DFT results

1. LiV3O6 (R3): r2SCAN meta-GGA rigidity modulus 64 GPa, Young modulus 171 GPa